DFT results

Sr4Al3InSn4 in P3m1 | PET-MAD-S 1.6 (machine-learned potential) | polycrystalline shear modulus in the Voigt-Reuss-Hill approximation: 25.77 GPa | Young's modulus (Voigt–Reuss–Hill average): 63.50 GPa | maximum phonon frequency at Γ (simulation cell): 276.3 cm^-1 | SrInSn–SrAlSn mixing energy (P63/mmc endmembers as reference): 6.589 meV/atom | Hill-averaged Poisson ratio: 0.232 | longitudinal sound velocity vl (polycrystalline): 3.937 km/s
ordered In0.5Ga0.5N, (11-20)-oriented film, about 8 Å thick (on the ordered crystal's own axes), with Y for the outermost In | HSE06@PBE | calculated smallest direct gap: 2.300 eV
Ba1 Si1 (001) surface in Cmcm, 10.2 Å film | DFT-LDA | WF: 2.3 eV
ordered Hf0.5Zr0.5 in P-6m2, neutral antisite Hf on the Zr sublattice, 36-atom cell | DFT (PBE) | N(E) within ~0.4 eV of EF: 0.935 states/eV per atom
Nb, W substitutional, 1 in 32 | DFT (PBE) | substitutional energy: -0.1 eV
ordered W0.5Mo0.5N in Pmm2, substitutional Cr on the Mo site, 1 in 8 | MACE-MPA-0 (machine-learned potential) | substitutional energy: -0.3 eV
F1 Hf1 N1 in P-1 | DFT (PBE) | unit-cell parameter a: 5.585 Å | b lattice parameter: 5.620 Å | cell parameter along the c axis: 5.802 Å | volumetric mass density: 8.467 g/cm3 | average distance from each atom to its closest neighbor: 2.077 Å | shortest interatomic distance: 2.002 Å
pseudobrookite Fe2TiO5 (001) surface, 15.2 Å film | DFT (PBE) (remark: not the ground state; doubtful) | N(E) within ~0.2 eV of EF: 0.255 states/eV per atom | spin polarization P close to the Fermi level: -0.14 %
ordered ZnS0.4Se0.4Te0.2 (100) surface in Imm2, 4.0 Å film | DFT (PBE) (remark: doubtful: it includes the strain energy of another functional's geometry) | surface energy per unit area: 0.3 J/m²
Mo1 N2 Nb1 in Pmm2, substitutional C on the N site (next to 2 Mo and 4 Nb), 25% C | r2SCAN meta-GGA | N(E) within ~0.4 eV of EF: 0.228 states/eV per atom
tetragonal TlInTe2 in I4/mcm, substitutional Hg on the Tl site, 1 in 8 | PBEsol0 (remark: doubtful) | calculated width of the largest electronic gap close to EF: 0.629 eV [observed: undoped TlInTe2 (I4/mcm): band gap 0.86 eV (indirect)]
S1 Se1 W1 in P3m1, substitutional P on the Se site (site 2 of 4), 1 in 12 | DFT-LDA (remark: doubtful: it includes the strain energy of another functional's geometry) | substitutional energy: 1.3 eV
Co1 Fe4, (100)-oriented film, about 11 Å thick ({211} on the underlying cubic axes), with Ru for the outermost Fe | DFT (PBE) | WF: 4.7 eV
InGaPSb in P3m1, (11-20) surface, 4.2 Å film | DFT (PBE) (remark: doubtful: it includes the strain energy of another functional's geometry) | surface energy per unit area: 0.4 J/m²
ordered Cs0.75Rb0.25H in Pm-3m | DFT (PBE) | electron band mass: 0.49 m_e
I2 Pb1 in Cmce, 2D form, 1 layer | rev-vdW-DF2 | conduction band minimum below the vacuum level: 4.0 eV